DFT results

tetragonal LaNi₉In₂ (P4/mbm), (100) facet, t_film = 4.1 Å; PBEsol; work function Φ 4.7 eV
B11 TiAg, (101) facet, t_film = 13.5 Å; PBEsol; work function Φ 4.2 eV
rhombohedral Zr₂GaC (R3m), (112̄0) facet, t_film = 4.9 Å; HSE06; work function Φ 3.3 eV
trigonal Mg₆Rh₂Pd (P3̄m1), (101̄0) facet, t_film = 7.8 Å; MS-B86bl; work function Φ 3.7 eV
orthorhombic LaNiGe₂ (Cmcm), (001) facet, t_film = 6.3 Å; HSE06; work function Φ 3.9 eV
trigonal LiRhS₂ (P3̄m1), (101̄0) facet, t_film = 9.3 Å; LDA; work function Φ 5.5 eV
CeTeCl (P4/nmm), (100) surface, 6.6 Å film; PBEsol+SOC; work function Φ 4.2 eV
tetragonal Fe₄Co₃ (I4/mmm), (100) facet, t_film = 7.0 Å; r2SCAN; work function Φ 3.9 eV
monoclinic Ta₂Mo₂C₃ (C2/m), (001) facet, t_film = 5.2 Å; r2SCAN; work function Φ 4.0 eV
rhombohedral TaMo₆ (R3̄m), (0001) facet, t_film = 6.4 Å; vdW-DF2; work function Φ 4.3 eV
rhombohedral Pd₂Ni₂Zn₃ (R3̄m), (110) facet, t_film = 10.5 Å; HSE06; work function Φ 4.0 eV
Sc4FeAl3 (P4/mmm), (110) surface, 9.1 Å film; PBEsol; work function Φ 3.8 eV
GdCr2Si2 (I4/mmm), (100) surface, 7.6 Å film; r2SCAN (remark: doubtful); work function Φ 4.1 eV
tetragonal HfNb₂Si₂ (P4/mbm), (100) facet, t_film = 6.8 Å; HISS+SOC; work function Φ 4.0 eV
tetragonal Ta₄Nb (I4/m), (001) facet, t_film = 6.6 Å; r2SCAN; work function Φ 3.8 eV
CaScHf2N4 (Imma), (110) surface, 4.6 Å film; r2SCAN+D3(BJ)-ATM; work function Φ 2.5 eV
trigonal Ti₆NO (P3̄1c), (101̄1) facet, t_film = 8.0 Å; BEEF-vdW; work function Φ 3.4 eV
MoCoGe, (001) slab, ≈14-Å-thick layer with the outermost Mo substituted by Hf, indices in the ordered crystal's lattice basis; PBEsol; work function Φ 3.9 eV
tetragonal Mg₅La₄Y (P4/mmm), (110) facet, t_film = 11.0 Å; LDA; work function Φ 3.3 eV
monoclinic La₆BiSe₅ (C2/m), (010) facet, t_film = 13.0 Å; PBEsol; work function Φ 2.4 eV
Ti2WCu4Al (P21/m), (010) surface, 8.4 Å film; HSE06; work function Φ 3.8 eV
monoclinic NiSn₆Bi (C2/m), (110) facet, t_film = 3.4 Å; PBEsol (remark: doubtful); work function Φ 4.5 eV
Nb2GaC (R-3m), (11-20) surface, 9.4 Å film; r2SCAN+D3(BJ)-ATM; work function Φ 3.6 eV
monoclinic Co₂Pt (C2/m), (100) facet, t_film = 15.4 Å; HSEsol; work function Φ 4.6 eV